Simulation summary

Formula & Symmetry & Functional & Result \\
\hline
Hg2SbBr & R3m, #160 & PBE+D3(BJ) & density of electronic states g(E) within roughly 0.2 eV on either side of the Fermi level 0.165 states/eV per atom; average electron speed at the Fermi level 3.452 10⁵ m/s \\
MoZrN2 & P4/mmm & DFT (PBEsol) & density of electronic states g(E) within roughly 0.2 eV on either side of the Fermi level 0.611 states/eV per atom; average electron speed at the Fermi level 5.076 10⁵ m/s \\
Cr2FeRuN & P4/mmm, #123 & LDA (VWN) & density of electronic states g(E) within roughly 0.2 eV on either side of the Fermi level 1.189 states/eV per atom \\
Mn2Ni4TlGa & R-3m, #166 & DFT (PBEsol) & density of electronic states g(E) within roughly 0.2 eV on either side of the Fermi level 0.636 states/eV per atom; spin polarization ratio near the Fermi energy -22.85 %; largest atomic spin magnetic moment 3.383 μB \\